DFT results

## bare Pt(111), one impact of a neutral 4 eV Xe atom, incident at 45° from the normal, on a line that passes 0.89 Å from Pt at the top and 1.11 Å from Pt at the top, slab at 0 K, depths below the host's highest atom, negative above it
r2SCAN molecular dynamics results
remark: one trajectory, not a mean
distance from the projectile to its nearest atom (at 1.3 fs): 4.44 Å
distance from the projectile to its nearest atom (at 27.2 fs): 3.98 Å
distance from the projectile to its nearest atom (at 53.6 fs): 3.55 Å
distance from the projectile to its nearest atom (at 80.1 fs): 3.21 Å
distance from the projectile to its nearest atom (at 107.2 fs): 2.85 Å
distance from the projectile to its nearest atom (at 136.4 fs): 2.33 Å

## clean Si(100)-p(2×2) (buckled dimers) + 10.2 Cl/nm², one impact of a neutral 35 eV Ar atom, perpendicular incidence, impact site 0.1 Å from the centre of the largest hollow among the top atoms, path missing Cl (1.1 Å below the top) by 0.29 Å and Si (3.0 Å below the top) by 0.60 Å, slab temperature 0 K, depth origin at the host's highest atom, increasing downward
r2SCAN molecular dynamics results
remark: one trajectory, not a mean
distance from the projectile to its nearest atom (at 45.7 fs): 3.01 Å
distance from the projectile to its nearest atom (at 68.7 fs): 2.56 Å
distance from the projectile to its nearest atom (at 104.6 fs): 3.06 Å
distance from the projectile to its nearest atom (at 142.7 fs): 3.21 Å
distance from the projectile to its nearest atom (at 220.7 fs): 3.68 Å
distance from the projectile to its nearest atom (at 259.5 fs): 3.98 Å

## initially bare Cu(111), after adding 9.1 Cl per nm², one impact of a neutral 15 eV Ar atom, incident along the normal, on a line that passes 0.84 Å from Cl 1.6 Å above the top and 0.17 Å from Cu 0.4 Å below the top, slab at 0 K, depths below the host's highest atom, negative above it
r2SCAN molecular dynamics results
remark: one trajectory, not a mean
distance from the projectile to its nearest atom (at 53.9 fs): 2.45 Å
distance from the projectile to its nearest atom (at 70.5 fs): 2.73 Å
distance from the projectile to its nearest atom (at 102.9 fs): 2.47 Å
distance from the projectile to its nearest atom (at 145.6 fs): 2.51 Å
distance from the projectile to its nearest atom (at 203.7 fs): 3.22 Å
distance from the projectile to its nearest atom (at 257.3 fs): 4.01 Å

## p(2×2) buckled-dimer model of the bare Si0.5Ge0.5(100) surface, one impact of a neutral 15 eV Ar atom, incident along the normal, aimed at a point 0.1 Å from the highest atom, which is Ge, on a line that passes 0.09 Å from Ge at the top and 1.84 Å from Ge 1.7 Å below the top, slab at 0 K, depths below the host's highest atom, negative above it
r2SCAN molecular dynamics results
remark: one trajectory, not a mean
distance from the projectile to its nearest atom (at 1.3 fs): 3.89 Å
distance from the projectile to its nearest atom (at 8.9 fs): 3.24 Å
distance from the projectile to its nearest atom (at 16.7 fs): 2.60 Å
distance from the projectile to its nearest atom (at 24.8 fs): 1.98 Å
distance from the projectile to its nearest atom (at 32.9 fs): 1.64 Å
distance from the projectile to its nearest atom (at 46.9 fs): 2.30 Å

## initially bare TiN(100), after adding 8.4 Cl per nm², one impact of a neutral 25 eV Ar atom, normal incidence, aimed 0.1 Å from the highest atom (Cl), path passing 0.10 Å from Cl 2.2 Å above the top and 0.10 Å from Ti at the top, slab at 0 K, depth below the host's highest atom (negative above)
r2SCAN molecular dynamics results
remark: one trajectory, not a mean
distance from the projectile to its nearest atom (at 1.2 fs): 3.67 Å
distance from the projectile to its nearest atom (at 7.1 fs): 3.02 Å
distance from the projectile to its nearest atom (at 13.1 fs): 2.38 Å
distance from the projectile to its nearest atom (at 19.4 fs): 1.80 Å
distance from the projectile to its nearest atom (at 26.1 fs): 1.59 Å
distance from the projectile to its nearest atom (at 35.5 fs): 2.05 Å

## Mo(110) covered by a half-monolayer O adlayer in threefold hollows, (2×1) periodicity, one impact of a neutral 35 eV Ar atom, normal incidence, aimed 0.1 Å from the highest atom (O), path passing 0.10 Å from O 1.1 Å above the top and 1.65 Å from Mo at the top, slab at 0 K, depth below the host's highest atom (negative above)
r2SCAN molecular dynamics results
remark: one trajectory, not a mean
distance from the projectile to its nearest atom (at 73.2 fs): 2.86 Å
distance from the projectile to its nearest atom (at 91.4 fs): 3.11 Å
distance from the projectile to its nearest atom (at 109.5 fs): 3.43 Å
distance from the projectile to its nearest atom (at 127.5 fs): 3.84 Å

## β-Si3N4(0001) with 6.0 NH2 and 6.0 NH per nm², after adding 2.7 HCl per nm², one impact of a neutral 25 eV Ar atom, perpendicular incidence, aimed 0.1 Å off the highest Si atom, path 1.66 Å from H (4.3 Å above the top) and 1.73 Å from N (3.3 Å above the top), substrate at 0 K, depths from the host's highest atom, positive downward, negative above
r2SCAN molecular dynamics results
remark: one trajectory, not a mean
distance from the projectile to its nearest atom (at 335.2 fs): 2.92 Å

## monoclinic HfO2(-111) after fluorination to a coverage of 18.3 F/nm², one impact of a neutral 5 eV F atom, incident along the surface normal, aim point 0.1 Å from the topmost Hf, trajectory 0.54 Å from F (1.8 Å above the top) and 0.10 Å from a top Hf, T = 0 K, depth measured down from the topmost host atom (negative above)
r2SCAN molecular dynamics results
remark: one trajectory, not a mean
distance from the projectile to its nearest atom (at 1.3 fs): 2.81 Å
distance from the projectile to its nearest atom (at 10.1 fs): 2.19 Å
distance from the projectile to its nearest atom (at 19 fs): 1.60 Å
distance from the projectile to its nearest atom (at 23.7 fs): 1.45 Å
distance from the projectile to its nearest atom (at 35.1 fs): 1.93 Å
distance from the projectile to its nearest atom (at 54.6 fs): 2.57 Å

## substrate-free graphene, one impact of a neutral 25 eV F atom, incidence along the surface normal, impact parameters of 1.10 Å and 1.11 Å with respect to two first-layer C atoms, surface temperature 0 K, depth counted downward from the top host atom
r2SCAN molecular dynamics results
remark: one trajectory, not a mean
distance from the projectile to its nearest atom (at 0.6 fs): 2.97 Å
distance from the projectile to its nearest atom (at 4.4 fs): 2.40 Å
distance from the projectile to its nearest atom (at 8.2 fs): 1.86 Å
distance from the projectile to its nearest atom (at 12.9 fs): 1.41 Å
distance from the projectile to its nearest atom (at 14.8 fs): 1.33 Å
distance from the projectile to its nearest atom (at 21.4 fs): 1.40 Å

## free monolayer of h-BN, one impact of a neutral 25 eV F atom, incident along the normal, aimed at a point 0.1 Å from the highest B atom, on a line that passes 0.10 Å from B at the top and 1.38 Å from N at the top, slab at 0 K, depths below the host's highest atom, negative above it
r2SCAN molecular dynamics results
remark: one trajectory, not a mean
distance from the projectile to its nearest atom (at 49.4 fs): 2.40 Å
distance from the projectile to its nearest atom (at 73 fs): 2.76 Å
distance from the projectile to its nearest atom (at 96.9 fs): 3.19 Å

## bare W(100), one impact of a neutral 25 eV He atom, incident along the normal, on a line that passes 1.45 Å from W at the top and 1.35 Å from W 1.5 Å below the top, slab at 0 K, depths below the host's highest atom, negative above it
r2SCAN molecular dynamics results
remark: one trajectory, not a mean
distance from the projectile to its nearest atom (at 409.5 fs): 1.80 Å

## amorphous SiO2 with 1.4 free OH per nm², one impact of a neutral 25 eV Ne atom, incident along the normal, on a line that passes 0.34 Å from O 0.6 Å below the top and 1.46 Å from Si 1.2 Å below the top, slab at 0 K, depths below the host's highest atom, negative above it
r2SCAN molecular dynamics results
remark: one trajectory, not a mean; a learned potential made the glass
distance from the projectile to its nearest atom (at 0.8 fs): 2.83 Å
distance from the projectile to its nearest atom (at 5.1 fs): 2.19 Å
distance from the projectile to its nearest atom (at 9.4 fs): 1.58 Å
distance from the projectile to its nearest atom (at 13.6 fs): 1.34 Å
distance from the projectile to its nearest atom (at 16.9 fs): 1.62 Å
distance from the projectile to its nearest atom (at 29.6 fs): 2.18 Å